DFT results

## amorphous oxide with a metal composition of In:Ga:Zn = 3:1:1, In atom (bonded to 5 O; to 6 O without the defect; 3.02 Å from the defect) at interstitial H (charge -1; as H on metal; nearest metals In at 1.8 Å, In at 2.2 Å, Ga at 2.9 Å, In at 3.0 Å and Zn at 3.7 Å)
HSE06 on r2SCAN geometries results
remark: such values missed their lab check, which had only other elements; a learned potential made the glass; usually not the lowest form at this charge; includes a lasting rearrangement of the glass
¹¹⁵In nuclear quadrupole coupling constant (C_Q): 220 MHz

## the gas-phase abstraction SiHCl3 + NH2 → SiCl3 + NH3
PW6B95-D3(BJ)//ωB97X-D3(BJ) results
remark: the same calculation in ωB97M-V missed its lab check on activation energies
298 K activation enthalpy for the doublet channel measured from the separated-reactant asymptote: 5.2 kJ/mol